Calculated properties

CsLiCeCl5 (C2/c, no. 15)
functional: r2SCAN+U
density of states effective mass for electrons: 26 m_0
300 K effective density of conduction-band states N_C: 3.4e+21 per cm³
energy of the next same-spin conduction band above the lowest conduction band: 0.02 eV
DOS effective mass m*_DOS (holes): 27 m_0
N_v at 300 K: 3.5e+21 per cm³
separation of the two highest valence bands in the VBM spin channel: 2.01 eV

C8H11FeO5 (P21/m)
functional: r2SCAN + spin-orbit coupling
magnetic anisotropy energy density: 0.10 MJ/m³
magneto-crystalline anisotropy energy E_MCA: 0.14 meV per magnetic atom